DFT results

| Formula | Space group | Case | Functional | Result |
|---|---|---|---|---|
| CdCo2P2 | #139 | +1.5% (100) biaxial strain | MACE-MPA-0 (machine-learned potential) | E(ε) − E(0) 3.256 meV atom⁻¹; average in-plane normal stress (+ tensile, − compressive) 2.543 GPa |
| LaSeCl | #59 | - | DD-RSH-CAM | calculated minimum direct band gap 3.962 eV |